Mo$_3$Si (space group Pm-3n), vacancy-mediated Cd diffusion, replacing molybdenum, with a molybdenum-site vacancy as its partner by r²SCAN (remark: not checked against measurements) -> vacancy–solute binding energy, positive for attraction 1.64 eV
rhombohedral perovskite AlLaO$_3$, Mg substituting for Al complexed with N substituting for O (Mg$_{Al}$–N$_{O}$), charge +2, C1 symmetry, local vibrational mode: the highest of 2 found about its light atoms by HSE06 at r²SCAN's lattice (remark: its lab check passed, but had no case like this) -> vibrational frequency in the harmonic approximation 962 cm^-1
reaction Cu(hfac)(cod)(g) + 8/3 NH3(g) → Cu(s) + cod(g) + 3/2 C2H2(g) + 2 CO(g) + 4/3 N2(g) + 6 HF(g), cod: 1,5-cyclooctadiene, hfac: hexafluoroacetylacetonate by r²SCAN+rVV10//rev-vdW-DF2 (remark: this method missed its lab check, putting depositions too far uphill) -> electronic energy of reaction 5.64 eV, free energy of reaction, ΔG$_r$, at 200 °C and a partial pressure of 1 bar for each gas -1.09 eV, free energy of reaction, ΔG$_r$, at 300 °C and a partial pressure of 1 bar for each gas -2.34 eV, free energy of reaction, ΔG$_r$, at 400 °C and a partial pressure of 1 bar for each gas -3.60 eV
adsorbate-free β-Ga$_2$O$_3$(010), O atom (bonded to H and C, and to Ga of the surface; donating an H bond to O) of intact adsorbed EtOH, adsorbed at an areal density of 0.73/nm² by r²SCAN ΔSCF on r²SCAN+rVV10 geometries (remark: not checked against measurements; the surface is metastable, as it has a lower form) -> O 1s CLS vs. O bonded to H and C in gas-phase ethanol -0.01 eV, initial-state part of the O 1s shift (relative to O bonded to H and C in gaseous EtOH) 2.14 eV, final-state (screening) part of the O 1s shift (relative to O bonded to H and C in gaseous EtOH) -2.15 eV
amorphous In-Ga-Zn-O (In:Ga:Zn = 2:3:1), Ga atom (bonded to 5 O; 3.90 Å from the defect) at an O vacancy with one H 2.1 Å away (charge -1; as H on metal; the missing O was bonded to 1 In and 2 Ga; the metals nearest to the vacant site are Ga at 1.6 Å, Ga at 1.6 Å, In at 2.3 Å, Ga at 3.5 Å and Ga at 3.8 Å) by LAK on r²SCAN geometries (remark: such values missed their lab check; a learned potential made the glass; metals trap two of the electrons, and in HSE06 such forms are almost never as stable as charge +1) -> ⁷¹Ga quadrupole coupling C_Q (eQV_zz/h) -36.0 MHz
diamond(100)-(2×1) with each dimer atom capped by one H, etch step (*C)2(*CH)CH + HF(g) → (*C)2(*CH)CF + H2(g) (HF replacing H), 1.01 nm² supercell by r²SCAN+rVV10 (remark: charges from the smooth valence density) -> AIM atomic charge of the reacting C at the TS geometry 0.08 e, AIM atomic charge of the reacting F at the TS geometry -0.73 e
Pca2₁ ZrO$_2$ with 12.5% Y on cation sites, compensated by vacancies on 3.12% of O sites, (001) film, -2% epitaxial strain, one Zr$_{28}$Y$_4$O$_{62}$ SQS supercell by r²SCAN (remark: not checked against measurements; a more distorted form of the stress-free polar phase is lower) -> unit-cell dimension a 5.192 Å, lattice constant b 5.010 Å, cell parameter c 5.236 Å
amorphous In-Ga oxide (In:Ga = 2:1), O atom (bonded to 4 In at 2.07 to 2.44 Å), defect-free, quenched sample 8 by LAK on r²SCAN geometries (remark: such values missed their lab check; a learned potential made the glass) -> ¹⁷O C_Q -0.75 MHz
clean InAs(001)-β2(2×4), neutral P atom on As's site, 2.96 nm² cell by r²SCAN+rVV10 -> average length of the bonds to the host lattice formed by phosphorus in the topmost atomic plane 2.49 Å, mean length of the P atom's bonds to the host (in the third atomic layer (a fourfold site)) 2.55 Å, mean length of the P atom's bonds to the host (in the third atomic layer (a threefold site next to one anion)) 2.50 Å, average P–host bond length in the fifth layer 2.55 Å, mean length of the P atom's bonds to the host (in the seventh atomic layer) 2.57 Å
CuAu-I ordered In$_{0.5}$Ga$_{0.5}$As, S substituting for As complexed with an interstitial H atom (S$_{As}$–H$_{i}$), In and Ga in alternate (001) planes (the real alloy is mostly random), charge 0, Cs symmetry, local vibrational mode: the 2nd highest of 5, a bend or wag of H across its bond to Ga by HSE06 at r²SCAN's lattice -> ω$_{harm}$ (64-site cell, 1 k-point) 770 cm^-1
amorphous In-Ga-Zn-O (In:Ga:Zn = 2:1:3), O atom (of a hydroxyl; neighbours Ga at 1.87 Å (which has 4 O), In at 2.17 Å (5 O); H at 0.996 Å; 1.0 Å from the defect) at an O vacancy holding two H (charge +2; as one H on metal and a hydroxyl; the missing O was bonded to 1 Ga and 3 Zn; nearest metals Zn at 1.9 Å, Zn at 2.0 Å, Zn at 2.3 Å, Ga at 3.1 Å and Zn at 3.4 Å) by r²SCAN ΔSCF (remark: a learned potential made the glass; without the cell's charged background, about 0.2 eV higher per unit of positive charge) -> XPS chemical shift ΔE$_b$ of the O 1s level relative to its mean in the defect-free film 1.75 eV
amorphous In-Ga oxide (In:Ga = 3:1), O atom (of a hydroxyl; neighbours In at 2.19 Å (which has 5 O), In at 2.21 Å (6 O); H at 0.972 Å; 0.97 Å from the defect) at interstitial H (charge +1; as a hydroxyl; nearest metals In at 2.4 Å, In at 2.6 Å, Ga at 2.8 Å, In at 2.8 Å and In at 3.0 Å) by r²SCAN ΔSCF (remark: a learned potential made the glass; includes a lasting rearrangement of the glass; without the cell's charged background, about 0.2 eV higher per unit of positive charge) -> XPS chemical shift ΔE$_b$ of the O 1s level relative to its mean in the defect-free film 1.32 eV
Al$_2$O$_3$/GaN(0001) interface, N atom (bonded to 3 Ga at 1.84 to 1.85 Å; 2.2 Å from the defect's centre; 3.5 Å into the GaN from the interface at the N face (000-1) of GaN) at a Ga vacancy (charge -3; 4.2 Å into the GaN from the interface at the N face (000-1) of GaN) in a stack by PBEsol ΔSCF on HSE06 geometries (remark: atoms' shifts narrowly missed their lab check; one small model of the interface; the glass has partly ordered) -> N 1s binding energy shift referenced to the average in the interior of defect-free GaN -2.36 eV, N 1s core-level shift in the initial-state approximation, relative to the average for atoms inside the GaN in the absence of the defect -2.44 eV, core-hole relaxation part of the N 1s chemical shift with respect to the mean line inside the defect-free GaN 0.08 eV
gaseous VH(OEt)2, name: diethoxohydridovanadium by ωB97M-V//ωB97X-D3(BJ) (remark: not checked against measurements) -> IP_ad 7.42 eV
the gas-phase protolysis SiCl3NH2 + NH3 → SiCl2(NH2)2 + HCl by transition-state theory with Eckart tunneling on PBE0-D3(BJ)//ωB97X-D3(BJ) (remark: the same calculation in ωB97M-V missed its lab check on rates) -> log10 of the bimolecular rate constant in cm³/(molecule·s) at 100 °C (high-pressure limit) -18.3, log10 of the bimolecular rate constant in cm³/(molecule·s) at 200 °C (high-pressure limit) -17.5, log10 of the bimolecular rate constant in cm³/(molecule·s) at 300 °C (high-pressure limit) -16.9, log10 of the bimolecular rate constant in cm³/(molecule·s) at 400 °C (high-pressure limit) -16.4
reaction H2* → 2 H* on Si-terminated C54-TiSi2(111) precovered with 10.3 Cl per nm², 1.36 nm² surface supercell by harmonic transition-state theory on rev-vdW-DF2 (remark: this method missed its lab check on clean surfaces' barriers; the layer has a lower arrangement that the search missed; the barrier may be far too high, as the path may not begin at the reactant's lowest pose; the surface itself rearranges; counts from the reactant's rearranged layer; the top may be too high, as its layer is in a higher form than the reactant's; may include a further rebuilding of the surface) -> base-10 logarithm of the reaction probability per incident gas molecule at 300 °C, if not blocked by the layer -5.2
Ni-doped (21-31) twin boundary in hcp Ru, substituted for Ru, areal solute concentration 3.21 atoms/nm² by r²SCAN -> shortest Ni-Ru contact 2.36 Å, Bader charge on the nickel solute -0.02 e, increase in normal expansion over the pure, solute-free grain boundary -0.13 Å
gas-phase oxidative addition Ir(acac)(cod) + N2H4 → Ir(acac)(NH2)2(cod), acac: acetylacetonate, cod: 1,5-cyclooctadiene by transition-state theory with Eckart tunneling on PW6B95-D3(BJ)//ωB97X-D3(BJ) (remark: the same calculation in ωB97M-V missed its lab check on rates; spin-contaminated; may be far slower at low pressure) -> log10 of the bimolecular rate constant in cm³/(molecule·s) at 100 °C (high-pressure limit) -39.5, log10 of the bimolecular rate constant in cm³/(molecule·s) at 200 °C (high-pressure limit) -34.3, log10 of the bimolecular rate constant in cm³/(molecule·s) at 300 °C (high-pressure limit) -30.8, log10 of the bimolecular rate constant in cm³/(molecule·s) at 400 °C (high-pressure limit) -28.4
the reaction O2* → 2 O* on Ir(111) precovered with 1.2 (Cp) per nm², 1.61 nm² cell by rev-vdW-DF2 -> O–O separation in the transition state of the bond undergoing scission 1.68 Å, magnitude of the TS imaginary frequency with the slab atoms held fixed 380 cm^-1, net QTAIM charge on the adsorbate in the transition state -0.92 e, ΔZPE‡ (forward) -0.03 eV
baddeleyite (ZrO$_2$), Cl substituting for O (Cl$_{O}$), O site type: 3 × Zr at mean 2.09 Å, spin polarization 1 μB at q = 0 and 0 μB at q = -1 by HSE06 (remark: the host also self-traps holes; such energies were too low in their lab check) -> vertical transition energy for radiative hole capture, initial charge state -1 4.52 eV
RhCl/RhSi(011) (MnP-type, b < a < c setting, Si-terminated) with 7.6 Cl/nm² preadsorbed, 1.58 nm² surface supercell by rev-vdW-DF2 (remark: the surface itself rearranges; the layer rearranges into a higher form than its reference, and a lower one may exist) -> minimum adsorbate–surface Rh–Si distance 2.24 Å, d$_{min}$(Rh_ads-Rh_surf) 2.62 Å, minimum adsorbate–surface Cl–Rh distance 2.67 Å, d(Rh–Cl) in the adsorbate 2.27 Å
α-cristobalite SiO$_2$(101) at a surface fluorine coverage of 4.9 nm⁻², surface F atom (bonded to Zr of the adsorbate; 0.4 Å above the adsorbate-free surface's top heavy atom) beside reacted Zr(NMe2)4 (split into C6H18FN3Zr (with F from the slab, on O and Si) and C2H6N (on Si)), adsorbed at an areal density of 0.61/nm² by r²SCAN on r²SCAN+rVV10 geometries (remark: other products may be lower) -> net Bader charge of the fluorine atom in the ground state -0.72 e, Q$_{Bader}$ of F (final state, incl. core-hole charge) 0.00 e
β-Si$_3$N$_4$(0001) surface with 6.0 NH$_2$ and 6.0 NH groups per nm², O atom (in C6H14O3V; bonded to C and V; accepting an H bond from N; one of 2 alike) of the adsorbed product of the step N-H* + VO(OiPr)3 → N-VO(OiPr)2* + iPrOH, adsorbed at an areal density of 0.67/nm² by r²SCAN+rVV10 (remark: the product may have lower forms) -> O-C bond distance 1.42 Å, O-V bond distance 1.78 Å, H···acceptor distance of the hydrogen bond accepted from N 2.19 Å, height relative to the topmost heavy atom of the surface before adsorption 2.0 Å
wurtzite AlN, W substituting for Al (W$_{Al}$), charge -1, spin 2, about Cs symmetry, nucleus: Al with 4 N at 1.85 to 1.90 Å, 3.17 Å from the atom with the most spin, mean of 2 alike by HSE06 (remark: sensitive to the k-mesh; the isotropic part lacks core polarization) -> isotropic ²⁷Al HFCC 7.90 MHz, ²⁷Al anisotropic hyperfine constant b (A∥ = a + 2b) 0.58 MHz